Simulation summary

[optB88-vdW] CoNi₂, (0001)-oriented film, around 12 Å thick, {111} surface in the parent cubic setting, substitutional Ru on the outermost Ni sites: DOS near EF (about ±0.2 eV) = 1.376 states/eV per atom, spin polarization near the Fermi level = -27.62 %, largest atomic spin magnetic moment = 1.232 Bohr magnetons
[DFT-LDA] CaBeZnGe2 (P4/nmm), (100) surface, 4.0 Å film: DOS near EF (about ±0.2 eV) = 0.456 states/eV per atom
[GGA-PBEsol] D019 Ti₃Sn (P6₃/mmc, #194), (0001) face, d_slab = 9.4 Å: DOS near EF (about ±0.2 eV) = 1.481 states/eV per atom
[r2SCAN meta-GGA] CoFe (Cmmm), (100) surface, 5.6 Å film: DOS near EF (about ±0.2 eV) = 0.613 states/eV per atom, spin polarization near the Fermi level = -54.23 %, largest atomic spin magnetic moment = 3.158 Bohr magnetons
[GGA-PBEsol] HfTa2Si6 (C222), (001) surface, 6.6 Å film: DOS near EF (about ±0.2 eV) = 0.903 states/eV per atom
[WC] Mg₃Sn (Pm3̄m, #221), (111) face, d_slab = 12.8 Å (remark: doubtful): DOS near EF (about ±0.2 eV) = 0.359 states/eV per atom
[GGA-PBEsol] Pd₃B (Pnma, #62), (001) face, d_slab = 9.7 Å: DOS near EF (about ±0.2 eV) = 0.398 states/eV per atom
[GGA-PBE] WMoGeSi3 (Amm2), (010) surface, 9.2 Å film (remark: doubtful): DOS near EF (about ±0.2 eV) = 0.523 states/eV per atom